Calculated properties

At the r2SCAN meta-GGA level, V2FeGa (space group F-43m, cubic) shows a nearest neighbours (V–Fe) of 2.56 Å, a nearest neighbours (V–Ga) of 2.56 Å and a nearest neighbours (V–V) of 2.56 Å. According to r2SCAN meta-GGA, Ti2CoGa2 (space group I41/amd, tetragonal) has a nearest neighbours (Ti–Co) of 2.42 Å and a nearest neighbours (Co–Ga) of 2.47 Å. According to r2SCAN+rVV10, (H3O)UVO6 (space group P21/c, monoclinic) has a nearest neighbours (O–H) of 0.99 Å, a nearest neighbours (V–O) of 1.58 Å and a nearest neighbours (U–O) of 1.81 Å. According to r2SCAN meta-GGA, Na3CeNp2N6 (space group C2/m, monoclinic) has a nearest neighbours (Np–N) of 2.04 Å, a nearest neighbours (Ce–N) of 2.27 Å and a nearest neighbours (Na–N) of 2.51 Å. According to r2SCAN meta-GGA, ScAgZn4 (space group P6/mmm, hexagonal) has a nearest neighbours (Zn–Zn) of 2.50 Å, a nearest neighbours (Ag–Zn) of 2.89 Å and a nearest neighbours (Sc–Zn) of 2.93 Å. According to r2SCAN meta-GGA, HfNbNiP (space group P21/m) has a nearest neighbours (Ni–P) of 2.24 Å, a nearest neighbours (Nb–P) of 2.58 Å and a nearest neighbours (Hf–Ni) of 2.64 Å. According to r2SCAN meta-GGA, Y2CdF8 (space group C2/m, monoclinic) has a nearest neighbours (Y–F) of 2.22 Å and a nearest neighbours (Cd–F) of 2.27 Å. According to r2SCAN meta-GGA, Ni14ZnAl (space group Amm2, orthorhombic) has a nearest neighbours (Ni–Al) of 2.46 Å, a nearest neighbours (Ni–Ni) of 2.46 Å and a nearest neighbours (Ni–Zn) of 2.46 Å. At the r2SCAN+rVV10 level, C18H14N2O6 (space group P-1, triclinic) shows a nearest neighbours (C–H) of 1.08 Å, a nearest neighbours (C–O) of 1.21 Å, a nearest neighbours (O–N) of 1.23 Å, a nearest neighbours (C–N) of 1.29 Å and a nearest neighbours (C–C) of 1.35 Å. According to r2SCAN meta-GGA, Ta3V8W (space group P3m1, trigonal) has a nearest neighbours (V–V) of 2.47 Å, a nearest neighbours (Ta–V) of 2.86 Å and a nearest neighbours (V–W) of 2.86 Å. According to r2SCAN meta-GGA, Ti3Mn3Ge2Si (space group P-62m) has a nearest neighbours (Mn–Si) of 2.41 Å, a nearest neighbours (Mn–Ge) of 2.52 Å and a nearest neighbours (Ti–Ge) of 2.68 Å. According to r2SCAN+U, EuMoF6 (space group R-3, rhombohedral) has a nearest neighbours (Mo–F) of 2.04 Å and a nearest neighbours (Eu–F) of 2.27 Å.